Simulation summary

Crystal & System & Functional & Remark & Initial-state Zn 1s core-level binding energy shift relative to the Zn average in the defect-free film [eV] & Zn 1s binding energy shift in the initial-state approximation, relative to the same atom without the defect [eV] \\
\hline
non-crystalline InGaZnO₄ & Zn atom (bonded to 4 O; 2.61 Å from the defect) at interstitial H (charge -1; as a hydroxyl; nearest metals Zn at 2.4 Å, Zn at 2.6 Å, In at 2.8 Å, In at 2.8 Å and In at 2.9 Å) & r2SCAN & not checked against measurements; a learned potential made the glass; it may ionize in a larger cell; metals trap two of the electrons, and in HSE06 such forms are almost never as stable as charge +1; without the cell's charged background, about 0.2 eV higher per unit of positive charge; with the core hole its sign may differ & -0.20 & 0.04 \\